Simulation summary

La6RhZn2 (space group P-62m), neutral interstitial rhodium (Rh_i), simulation box of 27 atoms by PBEsol -> electronic DOS in a window of about ±0.4 eV centered on the Fermi energy 1.126 states/eV per atom
YCuOSe (space group P4/nmm) by HISS -> computed Eg^dir 2.929 eV; vs lab value: optical gap 2.58 eV (tetragonal, powder, direct, diffuse reflection)
Co3Zn(10-10) (space group R-3m), slab thickness = 6.5 Å by HSEsol -> work function 4.36 eV
Al4NP3 (space group Cm), substitutional tin impurity at the aluminum site (Sn_Al) (site 3 of 4), 1-in-16 replacement by r²SCAN -> a 12.26 Å, unit-cell edge length b 3.690 Å, c-axis length 6.418 Å, mean dopant–nearest-neighbour distance 2.226 Å, relative variation of the volume per atom 1.697 %
Cs2P3 (space group Fmmm) by GW (G0W0 from r2SCAN) -> computed band-gap energy 2.14 eV
CaAu2GaAl (space group P4/nmm) by optPBE-vdW (remark: doubtful: it includes the strain energy of another functional's geometry) -> ΔEf -0.63 eV per atom
Ag2ZrCl6(0001) (space group R-3), slab thickness = 11.7 Å by PBEsol -> CBM depth below vacuum 4.42 eV
Ba3SiO5 (space group P-43m) by PBEsol -> median optical transition energy 9.018 eV
BaOsFeO6(11-20) (space group P312), slab thickness = 7.6 Å by PBEsol -> surface formation energy 0.74 J m-2
Ba4Sr4Si3Ge (space group P-43m) by HSE06 -> ρ_calc 3.630 g cm⁻³, mean nearest-neighbour distance 3.396 Å, a 7.848 Å, avg. distance from Si to its 8 NNs 3.396 Å, avg. distance from Ge to its 8 NNs 3.405 Å
BaCa2Zn2Ga2 (space group R-3m) by PBEsol -> atomic volume 26.0 Å3/atom
Li2AcBS4 (space group I-42m), (100) surface, 12.6 Å film by PET-MAD-S 1.6 (machine-learned potential) -> surface formation energy 0.72 J m-2
BaPd2Ga (space group R-3m), (10-10) surface, 7.6 Å film by SOGGA -> work function 3.18 eV
Cs3H2F (space group Immm) by HISS+SOC -> computed Eg^dir 4.204 eV, mh* (harmonic average over directions) 1.224 m_0
TiPd7 (space group I4/mmm), (100) surface, 3.9 Å film by PET-OMAD-S (machine-learned potential) -> surface formation energy 1.84 J m-2
Mn2CoIn (space group F-43m), substitutional cadmium impurity at the indium site (Cd_In), 1-in-8 replacement by r²SCAN (remark: doubtful) -> electronic DOS in a window of about ±0.4 eV centered on the Fermi energy 0.436 states/eV per atom, spin polarization around the Fermi energy 23.34 %, M_tot per cell 13.5 μ_B, maximum local spin moment 3.884 μ_B